* Eu5Re2O12 (C2/m): r2SCAN average Bader volume per Eu atom 16.2 Å^3, average Bader volume per Re atom 9.9 Å^3, average Bader volume per O atom 14.1 Å^3
* ordered FeGa<sub>0.5</sub>Al<sub>0.5</sub> (P4/mmm): r2SCAN average Bader volume per Fe atom 13.9 Å^3, average Bader volume per Ga atom 14.8 Å^3, average Bader volume per Al atom 8.6 Å^3